Calculated properties

At the PET-OMat-S (machine-learned potential) level, WMoN2 (P6_3/mmc, No. 194) (remark: without LO-TO splitting) shows an ω_max(Γ) of 582 1/cm. According to PBEsol, tetragonal SrSnO3 ((100) biaxial strain, ε_∥ = +3%, ε_⊥ = 0) (remark: doubtful) has a hole eff. mass (directional harmonic avg.) of 1.689 m₀. At the PET-MAD-S 1.6 (machine-learned potential) level, Li3Zn (I4/mmm, No. 139) shows a softest optical mode frequency at q = 0 (negative if unstable) of 167.8 1/cm. According to PBEsol, RbHSO4 (P2_1/c, No. 14) (remark: doubtful) has a hole eff. mass (directional harmonic avg.) of 5.834 m₀.